Computed values

At the DFT (PBEsol) level, GeSiN2O (space group Cm, no. 8) shows a computed electronic band gap of 3.38 eV.

According to HSEsol, InAlPAs (space group Cm) has a computed electronic band gap of 1.53 eV.

At the DFT (PBE) level, a (11-20) slab of PbSiGe2 (space group P3m1, no. 156) (8.3 Å film) shows a computed electronic band gap of 0.30 eV.

According to PBE0, GaLuIn2O6 (space group R3, no. 146) has a computed electronic band gap of 4.52 eV.

According to hybrid DFT (HSE06), a sheet of InSbSeTe2 has a computed electronic band gap of 0.98 eV.

In experiments on AlP (F-43m), the band gap is 2.45 eV (300 K). At the r²SCAN+D3(BJ) level, zinc-blende AlP (space group F-43m, no. 216) shows a computed electronic band gap of 1.93 eV.

When bulk AlN (P63mc) is measured, the band gap is 6.3 eV (direct). At the PBE0@PBE level, a (11-20) slab of AlN (9.4 Å film) shows a computed electronic band gap of 4.91 eV.

According to HSE06@PBE, PbSiC2 (space group P3m1, no. 156) has a computed electronic band gap of 1.55 eV.

According to rev-vdW-DF2, a sheet of GeC (space group P63/mmc) (2 layers) has a computed electronic band gap of 1.13 eV.

According to DFT (PBE), ordered Cd0.5Mg0.5S0.5Se0.5 (space group P3m1, no. 156) has a computed electronic band gap of 1.71 eV.

According to revPBE, a (11-20) slab of GaAlNAs (space group R3m, no. 160) (5.3 Å film) has a computed electronic band gap of 0.57 eV.

Measurements on bulk YPb3 (L1_2, Pm-3m) find a band gap of 0 eV (a metal, no gap). According to DFT (PBE), a (111) slab of YPb3 (space group Pm-3m, no. 221) (14.1 Å film) has a computed electronic band gap of 0.00 eV.